HSE06 with spin–orbit coupling predicts that MgGeP2 [P-4m2] has a undoped Seebeck coefficient with scattering by density of states (600 K) of -848 μV/K and a undoped Seebeck coefficient with scattering by density of states (900 K) of -569 μV/K.
HSE06 with spin–orbit coupling gives Y3Ag3TiS8 [R-3m] a undoped Seebeck coefficient with scattering by density of states (900 K) of 924 μV/K.